DFT results

According to r2SCAN meta-GGA, Y10Rh3Pd27 (I4/m) has a shear modulus of 55 GPa and a Young's modulus of 146 GPa.

At the r²SCAN+rVV10 level, CrB-type YSi shows a shear modulus of 71 GPa and a Young's modulus of 171 GPa.

According to r²SCAN+rVV10, monoclinic Ta5SbSe3 (Cm) has a shear modulus of 70 GPa and a Young's modulus of 179 GPa.

According to r2SCAN meta-GGA, trigonal Ni6Ru2Al7Si2 (P-31m) has a shear modulus of 71 GPa and a Young's modulus of 189 GPa.

At the r2SCAN meta-GGA level, cubic Cu2WTe4 (I-43m) shows a shear modulus of 8 GPa and a Young's modulus of 21 GPa.

According to r2SCAN meta-GGA, tetragonal WRu2Ir (P4/mmm) has a shear modulus of 198 GPa and a Young's modulus of 501 GPa.

At the r2SCAN meta-GGA level, trigonal Ru3BeGaSi (P3m1) shows a shear modulus of 116 GPa and a Young's modulus of 302 GPa.

At the r2SCAN meta-GGA level, Cd5SeS4 (I4/m) shows a shear modulus of 38 GPa and a Young's modulus of 97 GPa.

According to r2SCAN meta-GGA, monoclinic MgIr3O6 (P2_1) has a shear modulus of 100 GPa and a Young's modulus of 262 GPa.

At the r²SCAN+rVV10 level, monoclinic Cu2InGaTe2Se2 (C2) shows a shear modulus of 25 GPa and a Young's modulus of 66 GPa.

According to r2SCAN meta-GGA, KTi2S4 (P21/m) has a shear modulus of 22 GPa and a Young's modulus of 55 GPa.

According to r²SCAN+rVV10, rhombohedral MgSc6In7Te14 (R-3) has a shear modulus of 25 GPa and a Young's modulus of 62 GPa.

According to r2SCAN meta-GGA, rhombohedral AcHf2NbN4 (R-3m) has a shear modulus of 143 GPa and a Young's modulus of 352 GPa.

According to r2SCAN meta-GGA, monoclinic Ti3CO (C2/c) has a shear modulus of 101 GPa and a Young's modulus of 257 GPa.

At the r2SCAN meta-GGA level, orthorhombic HgBeF4 (Ama2) shows a shear modulus of 22 GPa and a Young's modulus of 58 GPa.

At the r2SCAN meta-GGA level, rhombohedral Mo3Te3S (R-3) shows a shear modulus of 12 GPa and a Young's modulus of 32 GPa.

At the r2SCAN meta-GGA level, tetragonal PtSi (I4/mmm) shows a shear modulus of 34.7 GPa and a Young's modulus of 95.9 GPa.

At the r2SCAN meta-GGA level, rhombohedral PaCo4Te (R3m) shows a shear modulus of 39 GPa and a Young's modulus of 107 GPa.

At the r2SCAN meta-GGA level, orthorhombic HfZn16 (Cmcm) shows a shear modulus of 37 GPa and a Young's modulus of 98 GPa.

According to r2SCAN meta-GGA, orthorhombic Li2Al2W3TeO16 (Cmm2) has a shear modulus of 102 GPa and a Young's modulus of 257 GPa.

According to r2SCAN meta-GGA, rhombohedral Sr5Ca2Mg4O5N4 (R3m) has a shear modulus of 69 GPa and a Young's modulus of 169 GPa.

At the r2SCAN meta-GGA level, tetragonal V2W (I4/mmm) shows a shear modulus of 31 GPa and a Young's modulus of 88 GPa.

According to r²SCAN+U, Mn8WSi15O40 (P-1) has a shear modulus of 82 GPa and a Young's modulus of 208 GPa.

At the r2SCAN meta-GGA level, Hf6N2Po (C2221) shows a shear modulus of 72 GPa and a Young's modulus of 184 GPa.